{"compound": "N2* → 2 N* on NH-precovered Rh(211) (9.4 NH/nm²)", "system": "in-plane cell area 1.07 nm²", "method": "rev-vdW-DF2", "remark": "this method missed its lab check on clean surfaces' barriers; the layer rearranges into a higher form than its reference, and a lower one may exist; the barrier may be too high, as the path starts above the reactants' lowest state", "reverse activation barrier from the separately adsorbed products [eV]": 0.77}
{"compound": "SiH4(ads) → SiH3(ads) + H(ads) on Mo3Si(110) (Si termination, I precoverage 6.7 nm⁻²)", "system": "in-plane cell area 1.35 nm²", "method": "r²SCAN+rVV10//rev-vdW-DF2", "remark": "the same calculation in rev-vdW-DF2 missed its lab check on clean surfaces' barriers; the layer rearranges into a higher form than its reference, and a lower one may exist", "reverse activation barrier from the separately adsorbed products [eV]": 0.52, "energy of the transition state relative to the gas-phase reactant [eV]": 0.66}
{"compound": "the reaction CH3OH* → CH3O* + H* on Mo(321) precovered with 3.6 N(CH3)2 per nm²", "system": "1.11 nm² cell", "method": "RPBE//rev-vdW-DF2", "reverse activation barrier from the separately adsorbed products [eV]": 1.97, "energy of the transition state less that on the clean surface, both relative to the gas [eV]": 1.01}
{"compound": "SiH2I2* scission to SiHI2* + H* on Si-terminated PtSi (011) (axis convention b < a < c) precovered by 6.3 I nm⁻²", "system": "in-plane cell area 1.58 nm²", "method": "RPBE//rev-vdW-DF2", "remark": "the surface itself rearranges", "reverse activation barrier from the separately adsorbed products [eV]": 1.22}